First-principles data

| Compound | Symmetry | Functional | Formation energy [eV per atom] | experiment |
|---|---|---|---|---|
| LiThCuP2 (lithium thorium copper phosphide) | P3m1 | r2SCAN meta-GGA | -1.04 | - |
| Ba4GeTe2 | Cmcm | r2SCAN meta-GGA | -1.39 | - |
| CaZn2P2 | P-3m1 | HSE06+D3 | -0.84 | - |
| ScNbGe (scandium niobium germanide) | P4/nmm | r2SCAN meta-GGA | -0.72 | - |
| ReSeS | F-43m | r2SCAN+rVV10 | -0.57 | - |
| Ti2GeN | P63/mmc | DFT (PBEsol) | -1.35 | - |
| Li2BaAs2 (lithium barium arsenide) | I4/mmm | r2SCAN+rVV10 | -1.04 | - |
| CaCo2B2 (calcium cobalt boride) | I4/mmm | r2SCAN meta-GGA | -0.35 | - |
| Na2WO4 | Pbcn | r2SCAN+rVV10 | -2.31 | Na2WO4 (cubic, Fd-3m): formation enthalpy -1547 kJ/mol (298 K) |
| intermetallic Lu2Pd2Sn | P4/mbm | r2SCAN meta-GGA | -0.94 | - |
| LiPd2PtH2 (lithium palladium platinum hydride) | Pmm2 | r2SCAN meta-GGA | -0.27 | - |
| Tl5SbO4 | P2/m | optB86b-vdW | -0.70 | - |